DFT-r2SCAN gives Ca7V3N9 (P21/m) a ΔEf of -1.33 eV per atom. DFT-r2SCAN gives V3Ru3Pt2 (No. 47) a real dielectric function ε1(633 nm) of 2.3 and an imaginary dielectric function ε2(633 nm) of 44. DFT-r2SCAN predicts that the 99Ru Mössbauer resonance in La3Ru2Pd2Ge4 (No. 71) has a Ru isomer shift δ (vs. Ru metal) of -0.40 mm/s, a signed quadrupole coupling constant (QCC) of Ru of 0.67 mm/s, a Vzz(Ru) of 8.66 ×10²¹ V/m² and a ruthenium electric field gradient (EFG) asymmetry parameter of 0.11. r2SCAN shifted to the HSE06 gap gives Na2PaNpO6 (No. 14) a photon energy hν at the 1 per micron onset of direct absorption of 3.14 eV, a calculated onset energy in excess of the band gap Eg of 0.02 eV, a photon energy hν at the 10 per micron onset of direct absorption of 5.21 eV, an α_dir(589 nm) of 0.00 per μm and an ideal solar cell efficiency η (thickness L = 0.5 μm, direct absorption) of 2.8 %. r2SCAN+rVV10 shifted to the HSE06 gap predicts that Na2CuPuCl8 (No. 2) has a long-wavelength refractive index of 1.83, an optical permittivity ε_opt of 3.35, an optical constant n at 589 nm of 1.92, a birefringence Δn at long wavelengths of 0.164, a 589 nm birefringence of 0.249 and a photon energy hν at the 1 per micron onset of direct absorption of 2.46 eV. r2SCAN+U+rVV10 predicts that NiC4O4·4H2O (No. 15) has a 3d-projected electron count per Ni site in the occupied bands of 8.2, a mean energy of the filled nickel 3d states measured from the valence band edge of -2.93 eV, a 1s-projected electron count per H site in the occupied bands of 0.4, a mean energy of the filled hydrogen 1s states measured from the valence band edge of -8.07 eV, a 2p-projected electron count per C site in the occupied bands of 2.2 and a mean energy of the filled carbon 2p states measured from the valence band edge of -6.28 eV. r2SCAN+rVV10 predicts that Ba2Au3ZnSb4 (P-4m2) has a R(450 nm) of 48 %, a R(550 nm) of 46 %, a R(633 nm) of 46 % and a R(650 nm) of 47 %. r2SCAN shifted to the HSE06 gap gives CuPaS3 (No. 63) a refractive index na at 589 nm of 4.77, a refractive index n along [010] at λ = 589 nm of 4.71 and a nc(589 nm) of 4.03.